DFT results

With DD-PBE0 on HSE06 geometries, we obtain for F_{O}-H_{i} in MgO (charge +1, spin 1/2, about C3v symmetry, nucleus: O with 1 H at 1.92 Å and 6 Mg at 2.08 to 2.16 Å, 1.92 Å from the atom with the most spin, mean of 3 alike) (remark: this charge is never the stable one) an isotropic ¹⁷O hyperfine constant A_iso of -81.2 MHz, an electron–nuclear dipolar coupling constant T for ¹⁷O (A∥ = A_iso + 2T) of -22.0 MHz, an e²qQ/h for ¹⁷O of -0.95 MHz and an integrated spin magnetization in the atom's Voronoi volume of 0.128 electrons.